DFT results

pyrochlore Hf₂Gd₂O₇, (1 1 1) face by r2SCAN => surface energy 1.17 J/m²
ordered Ge₀.₅Si₀.₅ [R-3m], (11-26) face by r2SCAN => surface energy 1.30 J/m²